- tetragonal Ti2ZrPb3O9 in P4mm: PBE a-axis length 3.924 Å, unit cell dimension c 14.00 Å
- rhombohedral MgPbSe2(11-20) surface in R-3m, d_slab = 8.1 Å: SCAN calculated direct band gap 2.182 eV
- tetragonal LiInO in P4/mmm, nitrogen-on-oxygen substitution (NO), sublattice concentration 1/8: PBE ΔE_sub 4.35 eV
- rhombohedral ordered Sn0.25Si0.75 in R3m, neutral tin vacancy defect (VSn), supercell of 28 atoms, under tin-rich conditions: PBE (remark: doubtful: it includes the strain energy of another functional's geometry) ΔE_f 1.84 eV
- orthorhombic NiPdCoFe3 in Amm2: EAM (force field) atomic volume 12.1 A^3/atom
- AlGa3P2As2 in Fmm2: PBE calculated band gap E_g 1.14 eV
- rhombohedral ordered In0.2Ga0.6Al0.2P(11-20) surface in R3m, d_slab = 7.8 Å: PBEsol E_surf 0.81 J/m2
- orthorhombic SnSi2C3 in Cmc2_1: r²SCAN atomic volume 11.9 A^3/atom
- cubic Si5C3 in P-43m: r²SCAN a-axis length 4.644 Å
- rhombohedral Cd6SSe5 in R3, gold-on-cadmium substitution (AuCd) (site 3 of 4), sublattice concentration 1/12: r²SCAN (remark: doubtful) total spin moment per cell 0.481 Bohr magnetons, largest single-site spin moment (m_max) 0.109 Bohr magnetons
- orthorhombic stannic sulfide (SnS2) in Pbcn: r²SCAN (remark: doubtful: it includes the strain energy of another functional's geometry) enthalpy of formation -0.34 eV/atom [expt.: SnS2 (P-3m1): formation enthalpy = -167 kJ/mol (298 K)]
- rhombohedral AgCo(11-20) surface in R-3m, d_slab = 8.0 Å: PBEsol average distance from each atom to its closest neighbor 2.468 Å, vertical distance between the film's topmost and bottommost nuclei 6.946 Å, shortest nearest-neighbor distance 2.266 Å